Simulation summary

Q: What does r²SCAN+rVV10 give for monoclinic Cs2Mg2S3 (C2/m)?
A: The mean atomic volume is 31.3 Å³/atom.